Computed values

formula  symmetry  functional  result
mercury cadmium selenide (HgCd$_2$Se$_3$)  Cc  r²SCAN+rVV10 and r²SCAN  elastic constant (C44) 11.8 GPa; elastic constant (C55) 11.9 GPa; elastic constant (C66) 16.3 GPa; elastic constant (C15) 6.3 GPa; elastic constant (C25) -6.4 GPa; elastic constant (C35) -0.1 GPa
GaCoTeO$_6$  P4$_2$nm  r²SCAN+U  elastic constant (C11) 299 GPa; elastic constant (C12) 197 GPa; elastic constant (C13) 146 GPa; elastic constant (C33) 511 GPa; elastic constant (C44) 136 GPa; elastic constant (C66) 221 GPa
In$_2$CdGeN$_4$  I$\bar{4}$2m  r2SCAN meta-GGA  elastic constant (C11) 211 GPa; elastic constant (C12) 122 GPa; elastic constant (C13) 128 GPa; elastic constant (C33) 178 GPa; elastic constant (C44) 95.0 GPa; elastic constant (C66) 88.3 GPa
copper aluminum chromium selenide (CuAlCr$_4$Se$_8$)  F$\bar{4}$3m  r²SCAN and HSE06  elastic constant (C11) 121 GPa; elastic constant (C12) 59.8 GPa; elastic constant (C44) 44.7 GPa